{"formula": "Si44N62H26 model of a-SiN:H with 20% hydrogen content", "case": "reaction Si-H + H2S → Si-SH + H2 of one molecule with one Si-H bond, at one 1.48 Å bond picked for a low transition state, with the attacked Si bonded to 1 H and 3 N, and the leaving H to 1 Si, with the molecule beside it, before it reacts", "xc": "r2SCAN+rVV10", "remark": "the glass is a bond-switching model", "distance from the attacked Si to the leaving H [Å]": 1.48, "distance from the attacked Si to the molecule's S [Å]": 5.00, "distance from the molecule's S to the transferred H [Å]": 1.36, "distance from the leaving H to the transferred H [Å]": 4.11}
{"formula": "amorphous hydrogenated silicon carbide (a-SiC:H) containing 42 at.% hydrogen (Si40C44H60 model)", "case": "reaction Si-H + H2 → Si-H + H2 of one molecule with one Si-H bond, at one 1.47 Å bond picked for a low transition state, with the attacked Si bonded to 1 H and 3 C, and the leaving H to 1 Si, with the molecule beside it, before it reacts", "xc": "r2SCAN+rVV10", "remark": "the glass is a bond-switching model", "distance from the attacked Si to the leaving H [Å]": 1.47, "distance from the attacked Si to the molecule's attacking H [Å]": 3.87, "distance from the molecule's attacking H to the transferred H [Å]": 0.75, "distance from the leaving H to the transferred H [Å]": 3.10}
{"formula": "a-Si:H with 10 at.% H (H12Si108 model)", "case": "reaction Si-H + H2 → Si-H + H2 of one molecule with one Si-H bond, at one 1.49 Å bond picked for a low transition state, with the attacked Si bonded to 2 H and 2 Si, and the leaving H to 1 Si, at the transition state", "xc": "r2SCAN+rVV10", "remark": "a learned potential made the glass; other bonds change too; the highest of 2 saddles; a higher saddle may lie on the way", "distance from the attacked Si to the leaving H [Å]": 1.77, "distance from the attacked Si to the molecule's attacking H [Å]": 2.66, "distance from the molecule's attacking H to the transferred H [Å]": 1.41, "distance from the leaving H to the transferred H [Å]": 0.83}
{"formula": "a-SiCN:H with 39 at.% H (modeled as Si36N22C28H54)", "case": "reaction Si-H + HF → Si-F + H2 of one molecule with one Si-H bond, at one 1.49 Å bond picked for a low transition state, with the attacked Si bonded to 1 H, 2 N and 1 C, and the leaving H to 1 Si, with the molecule beside it, before it reacts", "xc": "r2SCAN+rVV10", "remark": "the glass is a bond-switching model", "distance from the attacked Si to the leaving H [Å]": 1.51, "distance from the attacked Si to the molecule's F [Å]": 3.53, "distance from the molecule's F to the transferred H [Å]": 0.95, "distance from the leaving H to the transferred H [Å]": 1.41}